First-principles data

Mo2STe3 (space group P3m1) ((0001)-plane biaxial strain: +2%) was studied in rev-vdW-DF2, where its mean in-plane stress, positive in tension equals 3.071 GPa.
Mo3SnS4Se4 (space group Pmm2) (-2.25% biaxial strain in the (010) plane) was studied in PBE+D3(BJ), where its mean in-plane stress, positive in tension equals -3.585 GPa.
Within DFT-LDA, Ge2SbGaTe5 (space group P3m1) ((0001)-plane biaxial strain: -3%) is found to have a mean in-plane stress, positive in tension of -2.628 GPa.
D019 yttrium trialuminide (space group P6_3/mmc) ((0001)-plane biaxial strain: -3.6%) was studied in DFT (PBEsol), where its mean in-plane stress, positive in tension equals -3.982 GPa.
Within DFT (PBE), Ba2HgZnO4 (space group P2) (+4.5% biaxial strain in the (100) plane, other dimensions held) is found to have a mean in-plane stress, positive in tension of 5.297 GPa.
TiCoGe (space group P-62m) ((11-20)-plane biaxial strain: +2.4%) was studied in DFT (PBE) (remark: doubtful), where its mean in-plane stress, positive in tension equals 6.341 GPa.
Within DFT (PBEsol), spinel MgRh2O4 ((111)-plane biaxial strain: +2%) is found to have a mean in-plane stress, positive in tension of 5.042 GPa.
Within DFT (PBE), Hf3ZrO8 (space group Amm2) (under biaxial strain of +1.5% in the (001) plane, other dimensions fixed) is found to have a mean in-plane stress, positive in tension of 8.191 GPa.
Within DFT (r2SCAN), Hf3Ti3N4O6 (space group Cm) (+1.2% biaxial strain in the (001) plane) is found to have a mean in-plane stress, positive in tension of 4.949 GPa.
Within DFT (PBE), Cu4SbAs (space group P4mm) ((001)-plane biaxial strain: +2.25%) (remark: doubtful) is found to have a mean in-plane stress, positive in tension of 2.582 GPa.
Within PBE+D3(BJ), CuBiSe2 (space group Pmmn) (under biaxial strain of +2.4% in the (010) plane, other dimensions fixed) (remark: doubtful) is found to have a mean in-plane stress, positive in tension of 3.374 GPa.
Within DFT (PBEsol), K2HgO2 (space group I4/mmm) ((110)-plane biaxial strain: -1%) is found to have a mean in-plane stress, positive in tension of -0.965 GPa.